Relaxed structures from a DFT study of Ni(acac)2 adsorbed on Al-terminated NiAl(100)

They can include metastable forms and reference structures, such as a clean host or a free molecule. Learned potentials proposed many of the starting structures, and made any amorphous part.

A slab (Al72C10H14Ni55O4), relaxed in rev-vdW-DF2 with the first 72 atoms held:
155
Lattice="12.2214 0 0 0 12.2214 0 0 0 27.5" pbc="T T F"
Al 2.037 0 6
Al 6.111 0 6
Al 10.184 0 6
Al 0 2.037 6
Al 4.074 2.037 6
Al 8.148 2.037 6
Al 2.037 4.074 6
Al 6.111 4.074 6
Al 10.184 4.074 6
Al 0 6.111 6
Al 4.074 6.111 6
Al 8.148 6.111 6
Al 2.037 8.148 6
Al 6.111 8.148 6
Al 10.184 8.148 6
Al 0 10.184 6
Al 4.074 10.184 6
Al 8.148 10.184 6
Ni 0 0 7.44
Ni 4.074 0 7.44
Ni 8.148 0 7.44
Ni 2.037 2.037 7.44
Ni 6.111 2.037 7.44
Ni 10.184 2.037 7.44
Ni 0 4.074 7.44
Ni 4.074 4.074 7.44
Ni 8.148 4.074 7.44
Ni 2.037 6.111 7.44
Ni 6.111 6.111 7.44
Ni 10.184 6.111 7.44
Ni 0 8.148 7.44
Ni 4.074 8.148 7.44
Ni 8.148 8.148 7.44
Ni 2.037 10.184 7.44
Ni 6.111 10.184 7.44
Ni 10.184 10.184 7.44
Al 2.037 0 8.881
Al 6.111 0 8.881
Al 10.184 0 8.881
Al 0 2.037 8.881
Al 4.074 2.037 8.881
Al 8.148 2.037 8.881
Al 2.037 4.074 8.881
Al 6.111 4.074 8.881
Al 10.184 4.074 8.881
Al 0 6.111 8.881
Al 4.074 6.111 8.881
Al 8.148 6.111 8.881
Al 2.037 8.148 8.881
Al 6.111 8.148 8.881
Al 10.184 8.148 8.881
Al 0 10.184 8.881
Al 4.074 10.184 8.881
Al 8.148 10.184 8.881
Ni 0 0 10.321
Ni 4.074 0 10.321
Ni 8.148 0 10.321
Ni 2.037 2.037 10.321
Ni 6.111 2.037 10.321
Ni 10.184 2.037 10.321
Ni 0 4.074 10.321
Ni 4.074 4.074 10.321
Ni 8.148 4.074 10.321
Ni 2.037 6.111 10.321
Ni 6.111 6.111 10.321
Ni 10.184 6.111 10.321
Ni 0 8.148 10.321
Ni 4.074 8.148 10.321
Ni 8.148 8.148 10.321
Ni 2.037 10.184 10.321
Ni 6.111 10.184 10.321
Ni 10.184 10.184 10.321
Al 6.111 8.147 11.727
Al 4.049 10.191 11.75
Al 2.03 0.002 11.789
Al 6.118 -0.001 11.751
Al 0.001 2.024 11.782
Al 4.072 2.037 11.771
Al 8.157 2.031 11.782
Al 2.055 4.075 11.751
Al 6.104 4.07 11.765
Al 10.18 4.066 11.783
Al 0.002 6.143 11.776
Al 4.061 6.105 11.759
Al 8.16 6.111 11.757
Al 2.018 8.152 11.788
Al 10.193 8.151 11.797
Al 8.163 10.178 11.763
Al 12.219 10.184 11.802
Al 10.194 12.213 11.793
Ni 4.113 8.171 13.137
Ni 6.122 2.026 13.226
Ni 0.026 4.106 13.173
Ni 8.113 4.111 13.221
Ni 6.112 6.132 13.178
Ni 8.093 8.139 13.17
Ni 6.081 10.165 13.182
Ni 4.117 12.192 13.194
Ni 8.131 12.175 13.214
Ni 10.216 2.044 13.258
Ni 2.018 2.076 13.282
Ni 4.088 4.081 13.275
Ni 2.017 6.078 13.269
Ni 10.215 6.073 13.261
Ni 2.02 10.193 13.309
Ni 10.205 10.174 13.347
Ni 12.218 0.001 13.353
Ni 12.211 8.167 13.368
Al 2.099 0.043 14.607
Al 4.111 1.994 14.586
Al 8.074 2.038 14.617
Al 2.079 4.066 14.603
Al 6.104 4.104 14.628
Al 8.115 6.137 14.613
Al 4.105 6.17 14.573
Al 2.119 8.116 14.599
Al 6.09 8.148 14.618
Al 10.093 8.098 14.631
Al 8.089 10.135 14.599
Al 4.075 10.169 14.626
Al 6.12 12.177 14.623
Al 0.022 2.107 14.679
Al 10.139 4.108 14.689
Al 0.001 6.104 14.699
Al 0.034 10.19 14.718
Al 10.134 12.162 14.663
Ni 9.994 1.953 15.834
O 11.888 2.768 16.364
O 2.098 4.247 16.42
C 11.199 4.051 16.499
O 12.192 10.315 16.515
O 10.193 0.035 16.571
C 12.171 5.234 16.74
C 1.313 5.045 17.075
H 11.687 5.973 17.39
H 0.362 8.005 17.533
C 11.551 9.855 17.544
H 9.578 3.117 17.643
C 9.756 11.588 17.608
H 7.803 0.214 17.658
C 10.306 3.951 17.743
H 2.635 6.606 17.671
H 9.704 4.866 17.866
C 10.355 10.399 18.031
C 2.007 5.826 18.147
C 0.016 8.743 18.272
C 8.624 12.207 18.36
H 10.908 3.778 18.656
H 2.698 5.152 18.675
H 8.949 0.947 18.791
H 0.921 9.138 18.765
H 1.319 6.293 18.859
H 9.921 9.918 18.908
H 11.597 8.265 19.023
H 8.256 11.559 19.165

A slab (Al72C10H14Ni55O4, net moment 1.2 μB), relaxed in rev-vdW-DF2 with the first 72 atoms held:
155
Lattice="12.2214 0 0 0 12.2214 0 0 0 27.5" pbc="T T F"
Al 2.037 0 6
Al 6.111 0 6
Al 10.184 0 6
Al 0 2.037 6
Al 4.074 2.037 6
Al 8.148 2.037 6
Al 2.037 4.074 6
Al 6.111 4.074 6
Al 10.184 4.074 6
Al 0 6.111 6
Al 4.074 6.111 6
Al 8.148 6.111 6
Al 2.037 8.148 6
Al 6.111 8.148 6
Al 10.184 8.148 6
Al 0 10.184 6
Al 4.074 10.184 6
Al 8.148 10.184 6
Ni 0 0 7.44
Ni 4.074 0 7.44
Ni 8.148 0 7.44
Ni 2.037 2.037 7.44
Ni 6.111 2.037 7.44
Ni 10.184 2.037 7.44
Ni 0 4.074 7.44
Ni 4.074 4.074 7.44
Ni 8.148 4.074 7.44
Ni 2.037 6.111 7.44
Ni 6.111 6.111 7.44
Ni 10.184 6.111 7.44
Ni 0 8.148 7.44
Ni 4.074 8.148 7.44
Ni 8.148 8.148 7.44
Ni 2.037 10.184 7.44
Ni 6.111 10.184 7.44
Ni 10.184 10.184 7.44
Al 2.037 0 8.881
Al 6.111 0 8.881
Al 10.184 0 8.881
Al 0 2.037 8.881
Al 4.074 2.037 8.881
Al 8.148 2.037 8.881
Al 2.037 4.074 8.881
Al 6.111 4.074 8.881
Al 10.184 4.074 8.881
Al 0 6.111 8.881
Al 4.074 6.111 8.881
Al 8.148 6.111 8.881
Al 2.037 8.148 8.881
Al 6.111 8.148 8.881
Al 10.184 8.148 8.881
Al 0 10.184 8.881
Al 4.074 10.184 8.881
Al 8.148 10.184 8.881
Ni 0 0 10.321
Ni 4.074 0 10.321
Ni 8.148 0 10.321
Ni 2.037 2.037 10.321
Ni 6.111 2.037 10.321
Ni 10.184 2.037 10.321
Ni 0 4.074 10.321
Ni 4.074 4.074 10.321
Ni 8.148 4.074 10.321
Ni 2.037 6.111 10.321
Ni 6.111 6.111 10.321
Ni 10.184 6.111 10.321
Ni 0 8.148 10.321
Ni 4.074 8.148 10.321
Ni 8.148 8.148 10.321
Ni 2.037 10.184 10.321
Ni 6.111 10.184 10.321
Ni 10.184 10.184 10.321
Al 12.211 6.106 11.749
Al 0.011 10.189 11.749
Al 2.044 0.036 11.777
Al 6.141 0.001 11.774
Al 0 2.037 11.775
Al 8.154 1.997 11.774
Al 4.067 2.076 11.774
Al 10.178 4.038 11.777
Al 2.045 4.088 11.776
Al 6.08 4.073 11.774
Al 4.078 6.119 11.762
Al 8.134 6.094 11.768
Al 6.111 8.148 11.779
Al 10.175 8.122 11.753
Al 2.047 8.173 11.753
Al 4.087 10.202 11.768
Al 8.144 10.176 11.763
Al 10.177 12.208 11.776
Ni 4.117 0.072 13.191
Ni 6.111 2.037 13.192
Ni 8.104 4.002 13.191
Ni 0.014 4.083 13.22
Ni 6.078 6.081 13.233
Ni 2.036 6.155 13.188
Ni 0 8.148 13.221
Ni 10.186 10.14 13.188
Ni 6.143 10.214 13.233
Ni 12.207 12.212 13.221
Ni 10.146 1.927 13.307
Ni 2.075 2.147 13.307
Ni 10.162 6.064 13.276
Ni 8.153 8.11 13.283
Ni 4.068 8.185 13.283
Ni 2.06 10.232 13.277
Ni 4.021 4.131 13.358
Ni 8.2 12.164 13.358
Al 2.059 0.071 14.584
Al 0 2.037 14.566
Al 8.109 2.013 14.647
Al 4.113 2.061 14.647
Al 10.162 4.003 14.584
Al 8.11 6.02 14.587
Al 12.195 6.098 14.563
Al 4.055 6.17 14.622
Al 6.111 8.148 14.594
Al 10.182 8.099 14.585
Al 2.039 8.196 14.586
Al 8.167 10.125 14.622
Al 0.026 10.197 14.563
Al 4.112 10.275 14.588
Al 6.12 0.021 14.651
Al 6.101 4.053 14.651
Al 1.975 4.176 14.745
Al 10.246 12.119 14.745
O 0.312 6.023 16.323
O 11.909 10.272 16.323
Ni 0 8.147 16.403
O 10.174 8.117 16.434
O 2.047 8.178 16.434
C 1.455 5.151 16.597
C 10.766 11.143 16.598
C 2.653 5.908 17.025
C 2.868 7.264 17.042
C 9.353 9.03 17.042
C 9.567 10.387 17.025
H 7.693 7.668 17.197
H 4.528 8.626 17.198
H 12.055 0.509 17.32
H 0.166 3.564 17.319
H 3.397 5.314 17.568
H 8.824 10.981 17.567
C 1.024 4.156 17.673
C 11.196 12.138 17.674
C 3.971 7.905 17.823
C 8.249 8.389 17.823
H 10.378 0.612 17.921
H 1.842 3.461 17.92
H 4.671 7.162 18.23
H 7.549 9.132 18.228
H 0.717 4.686 18.593
H 11.503 11.608 18.594
H 8.69 7.816 18.656
H 3.53 8.478 18.656

A slab (Al72C10H14Ni55O4), relaxed in rev-vdW-DF2 with the first 72 atoms held:
155
Lattice="12.2214 0 0 0 12.2214 0 0 0 27.5" pbc="T T F"
Al 2.037 0 6
Al 6.111 0 6
Al 10.184 0 6
Al 0 2.037 6
Al 4.074 2.037 6
Al 8.148 2.037 6
Al 2.037 4.074 6
Al 6.111 4.074 6
Al 10.184 4.074 6
Al 0 6.111 6
Al 4.074 6.111 6
Al 8.148 6.111 6
Al 2.037 8.148 6
Al 6.111 8.148 6
Al 10.184 8.148 6
Al 0 10.184 6
Al 4.074 10.184 6
Al 8.148 10.184 6
Ni 0 0 7.44
Ni 4.074 0 7.44
Ni 8.148 0 7.44
Ni 2.037 2.037 7.44
Ni 6.111 2.037 7.44
Ni 10.184 2.037 7.44
Ni 0 4.074 7.44
Ni 4.074 4.074 7.44
Ni 8.148 4.074 7.44
Ni 2.037 6.111 7.44
Ni 6.111 6.111 7.44
Ni 10.184 6.111 7.44
Ni 0 8.148 7.44
Ni 4.074 8.148 7.44
Ni 8.148 8.148 7.44
Ni 2.037 10.184 7.44
Ni 6.111 10.184 7.44
Ni 10.184 10.184 7.44
Al 2.037 0 8.881
Al 6.111 0 8.881
Al 10.184 0 8.881
Al 0 2.037 8.881
Al 4.074 2.037 8.881
Al 8.148 2.037 8.881
Al 2.037 4.074 8.881
Al 6.111 4.074 8.881
Al 10.184 4.074 8.881
Al 0 6.111 8.881
Al 4.074 6.111 8.881
Al 8.148 6.111 8.881
Al 2.037 8.148 8.881
Al 6.111 8.148 8.881
Al 10.184 8.148 8.881
Al 0 10.184 8.881
Al 4.074 10.184 8.881
Al 8.148 10.184 8.881
Ni 0 0 10.321
Ni 4.074 0 10.321
Ni 8.148 0 10.321
Ni 2.037 2.037 10.321
Ni 6.111 2.037 10.321
Ni 10.184 2.037 10.321
Ni 0 4.074 10.321
Ni 4.074 4.074 10.321
Ni 8.148 4.074 10.321
Ni 2.037 6.111 10.321
Ni 6.111 6.111 10.321
Ni 10.184 6.111 10.321
Ni 0 8.148 10.321
Ni 4.074 8.148 10.321
Ni 8.148 8.148 10.321
Ni 2.037 10.184 10.321
Ni 6.111 10.184 10.321
Ni 10.184 10.184 10.321
Al 2.036 8.152 11.737
Al 6.111 12.194 11.745
Al 2.044 0.011 11.782
Al 10.179 0.007 11.8
Al 4.04 2.036 11.781
Al 12.216 2.036 11.812
Al 8.169 2.058 11.786
Al 2.019 4.055 11.791
Al 6.115 4.086 11.764
Al 10.19 4.073 11.793
Al 4.088 6.102 11.76
Al 8.157 6.11 11.775
Al 12.21 6.095 11.77
Al 10.195 8.127 11.767
Al 6.106 8.157 11.759
Al -0.001 10.186 11.761
Al 4.076 10.189 11.763
Al 8.152 10.214 11.769
Ni 6.106 1.992 13.093
Ni 2.05 6.154 13.107
Ni 0.012 8.143 13.248
Ni 4.069 8.152 13.232
Ni 8.146 8.181 13.153
Ni 2.043 10.142 13.155
Ni 10.219 10.133 13.226
Ni 4.113 0.015 13.256
Ni 8.082 0.098 13.289
Ni 10.155 2.062 13.318
Ni 4.076 4.032 13.263
Ni 12.186 4.045 13.336
Ni 8.152 4.09 13.297
Ni 10.228 6.085 13.314
Ni 6.095 6.176 13.262
Ni 6.083 10.168 13.256
Ni 0.042 12.212 13.256
Ni 2.002 2.032 13.39
Al 6.074 4.166 14.546
Al 2.045 4.164 14.615
Al 0.096 6.124 14.609
Al 4.013 6.121 14.606
Al 8.14 6.188 14.587
Al 2.045 8.139 14.623
Al 10.168 8.139 14.631
Al 6.126 8.173 14.649
Al 0.041 10.179 14.625
Al 4.03 10.172 14.626
Al 8.155 10.181 14.561
Al 2.08 12.13 14.62
Al 10.173 12.129 14.588
Al 6.092 12.173 14.637
Al 0.016 1.992 14.745
Al 4.082 2.029 14.7
Al 10.141 4.106 14.713
Al 7.909 2.167 14.857
Ni 10.091 1.823 15.854
O 6.428 3.064 15.943
C 5.338 2.158 16.382
O 10.266 3.89 16.54
O 0.021 1.878 16.591
C 5.957 0.785 16.679
O 8.238 1.427 16.66
C 7.306 0.63 17.101
H 5.255 0.115 17.193
H 4.297 3.749 17.43
H 10.523 6.413 17.396
C 4.75 2.768 17.648
C 10.907 4.324 17.612
H 8.646 11.254 17.586
C 0.222 2.359 17.789
C 7.745 11.738 17.997
H 3.964 2.117 18.059
H 6.955 10.991 18.148
H 1.92 1.117 18.176
C 11.906 3.578 18.233
C 10.418 5.621 18.163
H 5.531 2.908 18.418
H 9.34 5.553 18.385
C 1.015 1.473 18.696
H 0.422 0.573 18.936
H 8.021 12.167 18.977
H 10.966 5.921 19.064
H 0.028 3.939 19.203
H 1.29 1.973 19.632

A slab (Al72C10H14Ni55O4), relaxed in rev-vdW-DF2 with the first 72 atoms held:
155
Lattice="12.2214 0 0 0 12.2214 0 0 0 27.5" pbc="T T F"
Al 2.037 0 6
Al 6.111 0 6
Al 10.184 0 6
Al 0 2.037 6
Al 4.074 2.037 6
Al 8.148 2.037 6
Al 2.037 4.074 6
Al 6.111 4.074 6
Al 10.184 4.074 6
Al 0 6.111 6
Al 4.074 6.111 6
Al 8.148 6.111 6
Al 2.037 8.148 6
Al 6.111 8.148 6
Al 10.184 8.148 6
Al 0 10.184 6
Al 4.074 10.184 6
Al 8.148 10.184 6
Ni 0 0 7.44
Ni 4.074 0 7.44
Ni 8.148 0 7.44
Ni 2.037 2.037 7.44
Ni 6.111 2.037 7.44
Ni 10.184 2.037 7.44
Ni 0 4.074 7.44
Ni 4.074 4.074 7.44
Ni 8.148 4.074 7.44
Ni 2.037 6.111 7.44
Ni 6.111 6.111 7.44
Ni 10.184 6.111 7.44
Ni 0 8.148 7.44
Ni 4.074 8.148 7.44
Ni 8.148 8.148 7.44
Ni 2.037 10.184 7.44
Ni 6.111 10.184 7.44
Ni 10.184 10.184 7.44
Al 2.037 0 8.881
Al 6.111 0 8.881
Al 10.184 0 8.881
Al 0 2.037 8.881
Al 4.074 2.037 8.881
Al 8.148 2.037 8.881
Al 2.037 4.074 8.881
Al 6.111 4.074 8.881
Al 10.184 4.074 8.881
Al 0 6.111 8.881
Al 4.074 6.111 8.881
Al 8.148 6.111 8.881
Al 2.037 8.148 8.881
Al 6.111 8.148 8.881
Al 10.184 8.148 8.881
Al 0 10.184 8.881
Al 4.074 10.184 8.881
Al 8.148 10.184 8.881
Ni 0 0 10.321
Ni 4.074 0 10.321
Ni 8.148 0 10.321
Ni 2.037 2.037 10.321
Ni 6.111 2.037 10.321
Ni 10.184 2.037 10.321
Ni 0 4.074 10.321
Ni 4.074 4.074 10.321
Ni 8.148 4.074 10.321
Ni 2.037 6.111 10.321
Ni 6.111 6.111 10.321
Ni 10.184 6.111 10.321
Ni 0 8.148 10.321
Ni 4.074 8.148 10.321
Ni 8.148 8.148 10.321
Ni 2.037 10.184 10.321
Ni 6.111 10.184 10.321
Ni 10.184 10.184 10.321
Al 2.031 8.148 11.732
Al 2.035 0 11.772
Al 10.204 0.003 11.774
Al 4.078 2.044 11.767
Al 8.162 2.042 11.768
Al 12.216 2.04 11.783
Al 2.027 4.079 11.775
Al 6.109 4.07 11.768
Al 10.194 4.069 11.783
Al 4.075 6.108 11.75
Al 8.159 6.117 11.789
Al 12.204 6.095 11.764
Al 10.168 8.143 11.794
Al 6.119 8.153 11.766
Al 4.076 10.205 11.76
Al 8.153 10.151 11.779
Al 12.211 10.196 11.759
Al 6.101 12.211 11.761
Ni 0.032 8.139 13.118
Ni 4.014 8.169 13.137
Ni 2.069 2.031 13.176
Ni 6.13 1.998 13.181
Ni 8.154 4.082 13.248
Ni 2.03 6.129 13.224
Ni 6.138 6.105 13.215
Ni 2.043 10.181 13.208
Ni 6.112 10.206 13.245
Ni 8.159 12.201 13.179
Ni 4.06 0.015 13.296
Ni 10.163 2.04 13.343
Ni 4.06 4.115 13.283
Ni 12.204 4.112 13.31
Ni 10.147 6.074 13.323
Ni 10.166 10.217 13.302
Ni 0.013 12.187 13.297
Ni 8.142 8.086 13.37
Al 6.025 8.16 14.549
Al 2.043 0.01 14.642
Al 0.068 2.038 14.568
Al 4.096 2.074 14.623
Al 2.035 4.069 14.627
Al 6.071 4.096 14.599
Al 0.012 6.184 14.602
Al 4.063 6.181 14.563
Al 10.245 8.143 14.611
Al 2.023 8.16 14.621
Al 0.026 10.112 14.58
Al 4.056 10.149 14.609
Al 8.12 10.17 14.641
Al 6.076 12.196 14.644
Al 10.21 0.028 14.655
Al 8.103 1.979 14.653
Al 10.181 4.055 14.68
Al 8.129 6.078 14.798
O 6.167 4.729 16.344
O 7.788 1.319 16.39
O 10.1 11.95 16.449
C 6.972 0.099 16.485
Ni 6.887 2.984 16.524
O 10.251 4.139 16.454
C 7.436 5.486 16.69
C 7.867 11.104 16.725
H 6.373 7.375 17.036
C 9.249 11.102 16.976
H 7.336 10.317 17.274
C 9.41 3.914 17.448
H 10.72 9.581 17.357
C 8.136 4.443 17.534
H 5.369 1.1 17.556
C 7.016 6.653 17.574
C 6.047 0.24 17.693
H 5.422 11.562 17.813
H 7.913 7.189 17.925
C 9.871 10.069 17.867
H 10.116 1.99 18.025
H 9.152 9.313 18.207
C 9.943 2.976 18.489
H 7.646 4.279 18.508
H 6.447 6.299 18.453
H 6.628 0.394 18.622
H 10.285 10.589 18.747
H 10.914 3.343 18.855
H 9.252 2.858 19.333

A slab (Al72C10H14Ni55O4), relaxed in rev-vdW-DF2 with the first 72 atoms held:
155
Lattice="12.2214 0 0 0 12.2214 0 0 0 27.5" pbc="T T F"
Al 2.037 0 6
Al 6.111 0 6
Al 10.184 0 6
Al 0 2.037 6
Al 4.074 2.037 6
Al 8.148 2.037 6
Al 2.037 4.074 6
Al 6.111 4.074 6
Al 10.184 4.074 6
Al 0 6.111 6
Al 4.074 6.111 6
Al 8.148 6.111 6
Al 2.037 8.148 6
Al 6.111 8.148 6
Al 10.184 8.148 6
Al 0 10.184 6
Al 4.074 10.184 6
Al 8.148 10.184 6
Ni 0 0 7.44
Ni 4.074 0 7.44
Ni 8.148 0 7.44
Ni 2.037 2.037 7.44
Ni 6.111 2.037 7.44
Ni 10.184 2.037 7.44
Ni 0 4.074 7.44
Ni 4.074 4.074 7.44
Ni 8.148 4.074 7.44
Ni 2.037 6.111 7.44
Ni 6.111 6.111 7.44
Ni 10.184 6.111 7.44
Ni 0 8.148 7.44
Ni 4.074 8.148 7.44
Ni 8.148 8.148 7.44
Ni 2.037 10.184 7.44
Ni 6.111 10.184 7.44
Ni 10.184 10.184 7.44
Al 2.037 0 8.881
Al 6.111 0 8.881
Al 10.184 0 8.881
Al 0 2.037 8.881
Al 4.074 2.037 8.881
Al 8.148 2.037 8.881
Al 2.037 4.074 8.881
Al 6.111 4.074 8.881
Al 10.184 4.074 8.881
Al 0 6.111 8.881
Al 4.074 6.111 8.881
Al 8.148 6.111 8.881
Al 2.037 8.148 8.881
Al 6.111 8.148 8.881
Al 10.184 8.148 8.881
Al 0 10.184 8.881
Al 4.074 10.184 8.881
Al 8.148 10.184 8.881
Ni 0 0 10.321
Ni 4.074 0 10.321
Ni 8.148 0 10.321
Ni 2.037 2.037 10.321
Ni 6.111 2.037 10.321
Ni 10.184 2.037 10.321
Ni 0 4.074 10.321
Ni 4.074 4.074 10.321
Ni 8.148 4.074 10.321
Ni 2.037 6.111 10.321
Ni 6.111 6.111 10.321
Ni 10.184 6.111 10.321
Ni 0 8.148 10.321
Ni 4.074 8.148 10.321
Ni 8.148 8.148 10.321
Ni 2.037 10.184 10.321
Ni 6.111 10.184 10.321
Ni 10.184 10.184 10.321
Al 10.221 0.006 11.719
Al 8.121 10.135 11.739
Al 6.096 12.213 11.74
Al 2.065 0.01 11.775
Al 4.084 2.046 11.775
Al 8.165 2.046 11.776
Al 12.219 2.054 11.768
Al 2.043 4.097 11.75
Al 6.117 4.072 11.785
Al 10.166 4.06 11.797
Al 4.061 6.114 11.758
Al 8.15 6.1 11.802
Al 12.218 6.145 11.786
Al 6.117 8.148 11.767
Al 10.181 8.094 11.782
Al 2 8.162 11.793
Al 0.011 10.179 11.783
Al 4.069 10.204 11.773
Ni 8.166 12.162 13.025
Ni 4.067 8.18 13.098
Ni 10.142 10.121 13.103
Ni 0.063 0.04 13.204
Ni 6.185 2.009 13.222
Ni 0.019 4.104 13.192
Ni 4.051 4.12 13.247
Ni 6.106 6.112 13.22
Ni 4.096 12.207 13.25
Ni 10.2 2.044 13.311
Ni 2.031 2.116 13.262
Ni 10.195 6.028 13.273
Ni 2.004 6.113 13.303
Ni 8.074 8.188 13.334
Ni 2.008 10.217 13.337
Ni 6.149 10.183 13.319
Ni 8.11 3.991 13.372
Ni 12.215 8.218 13.422
Al 10.209 12.102 14.428
Al 2.083 0.079 14.628
Al 4.115 2.05 14.569
Al 6.06 4.039 14.642
Al 2.078 4.087 14.631
Al 8.121 6.1 14.617
Al 4.089 6.19 14.578
Al 6.024 8.141 14.641
Al 10.119 8.107 14.597
Al 2.1 8.156 14.63
Al 4.073 10.148 14.632
Al 6.084 12.212 14.564
Al 0.05 2.1 14.661
Al 10.131 4.044 14.726
Al 12.191 6.106 14.673
Al 8.193 10.282 14.709
Al 12.165 10.274 14.682
Al 8.108 1.766 14.779
O 7.157 0.452 15.98
Ni 10.177 1.537 15.998
O 10.97 11.045 15.958
O 11.857 2.684 16.37
O 2.03 4.302 16.437
C 11.132 3.958 16.523
C 8.06 11.565 16.455
C 12.042 5.161 16.754
C 9.259 0.075 17.049
C 1.203 5.152 16.991
C 10.628 11.944 16.971
H 6.38 10.39 17.222
H 11.52 5.941 17.324
H 2.708 6.636 17.371
C 7.315 10.852 17.58
H 0.386 0.226 17.651
H 9.516 3.004 17.655
C 10.244 3.829 17.767
H 9.654 4.747 17.919
C 1.848 6.169 17.883
H 8.99 0.615 17.974
H 7.947 10.05 17.994
C 11.643 12.104 18.057
H 1.146 6.942 18.22
H 7.061 11.555 18.395
H 11.81 11.129 18.549
H 10.853 3.64 18.671
H 11.304 0.607 18.809
H 2.248 5.641 18.765
